Calculated properties

* rhombohedral BaBiO3 (space group R-3, No. 148): DFT-HSE06 calculated smallest direct gap 2.096 eV
* MgCdHg3S5 (space group R3m), -4.5% biaxial strain in the (10-10) plane: M06-2X calculated smallest direct gap 3.418 eV
* ScInAl2N4 (space group C2/m, No. 12), biaxial ε∥ = +1.6%, (100) plane: DFT-PBEsol calculated smallest direct gap 2.132 eV
* ordered In0.25Al0.75N (space group R3m, No. 160), biaxial ε∥ = +3.6%, (0001) plane: DD-r2SCANH calculated smallest direct gap 3.054 eV
* Na2SnTeO6 (space group R3, No. 146), +2% axial strain in the [0001] direction: DFT-HSE06 calculated smallest direct gap 4.521 eV
* Cs2KGaF6 (space group Fm-3m, No. 225): DFT-r2SCAN calculated smallest direct gap 7.309 eV
* Li2Nb2Se3O (space group P3m1, No. 156): DFT-HSE06 calculated smallest direct gap 1.647 eV
* Cs2SrMg2S4 (space group C2/m, No. 12), biaxial ε∥ = +1.6%, (001) plane: optB86b-vdW calculated smallest direct gap 2.628 eV
* Ga3BAs4 (space group P-4m2, No. 115), using the Ga3BP4 cell parameters: EV93 calculated smallest direct gap 0.543 eV
* Ruddlesden–Popper Sr3Ti2O7, biaxial ε∥ = +1.6%, (001) plane: revM06 calculated smallest direct gap 5.685 eV
* ordered GaP0.8As0.2 (space group I-4m2, No. 119): DFT (LDA) calculated smallest direct gap 1.271 eV [measured: GaP0.8As0.2 (alloy, F-43m): smallest direct gap = 2.44 eV (polycrystal, 1e+17 carriers per cm³, 300 K, electroreflectance)]
* Zn4InGaO7 (space group P6_3/mmc, No. 194), biaxial ε∥ = -3.6%, (11-20) plane: HLE16 calculated smallest direct gap 2.983 eV
* KCdP (space group P-6m2, No. 187): r2SCAN+D3(BJ) calculated smallest direct gap 0.645 eV
* rhombohedral KNbO3 (space group R3m), +1.5% uniaxial strain along [1-100]: DSH calculated smallest direct gap 5.424 eV
* ordered K0.5Na1.5Te (space group P-4m2, No. 115): r2SCAN+D4 calculated smallest direct gap 2.567 eV
* BaSrCa2Bi2O (space group I4mm, No. 107): DFT-HSE06 calculated smallest direct gap 1.167 eV